DFT results

Q: What does r2SCAN+rVV10 give for NaCuScTe3 (P21/m, monoclinic)?
A: The imaginary part of the dielectric constant due to interband transitions at 3 eV is 4.4 and the imaginary part of the dielectric constant due to interband transitions at 5 eV is 8.0.

Task: estimate the r2SCAN result for CoNiP (Pnma, orthorhombic).
Answer: imaginary part of the dielectric constant due to interband transitions at 3 eV 13 and imaginary part of the dielectric constant due to interband transitions at 5 eV 7.4